First-principles data

[hybrid DFT (HSE06)] model 2 of the amorphous SiO2/amorphous InGaZnO4 heterostructure, added F atom (bonded to 2 Zn at 2.07 to 2.13 Å with an angle of 142°; 4.1 Å into the amorphous InGaZnO4 from the interface) at C on O's site with added F (charge +5; 4.4 Å into the amorphous InGaZnO4 from the interface) in a stack (remark: one small model of the interface; includes a wider rearrangement of the stack; an unsure alignment; atoms move off their sites): ground-state intrinsic atomic orbital (IAO) charge on the fluorine atom = -0.73 e
[hybrid DFT (HSE06)] Al2O3/Si(001), added F atom (bonded to 1 Si at 1.60 Å; 0.4 Å into the amorphous Al2O3 from the interface) at a Si dangling bond (backed by two Si and one O) with added F (charge 0; 0.2 Å into the Si from the interface) in a stack (remark: one small model of the interface): ground-state intrinsic atomic orbital (IAO) charge on the fluorine atom = -0.52 e
[hybrid DFT (HSE06)] Al2O3 on (110) In0.5Ga0.5As, added F atom (bonded to 1 Ga at 1.92 Å; 2.9 Å into the In0.5Ga0.5As from the interface) at an As dangling bond (backed by two Ga and one In) with added F (charge -2; 1.7 Å into the In0.5Ga0.5As from the interface) in a stack (remark: one small model of the interface; the alloy is an ordered stand-in; the passivant doesn't stay bonded at the defect; the defect has rebonded away from its first site): ground-state intrinsic atomic orbital (IAO) charge on the fluorine atom = -0.55 e